Simulation summary

Crystal & Symmetry & Functional & Mean Bader basin volume (La) [Å³] & Mean Bader basin volume (Ge) [Å³] & Mean Bader basin volume (Si) [Å³] \\
\hline
La3GeSi & Pmmn & r2SCAN meta-GGA & 27.2 & 31.0 & 29.9 \\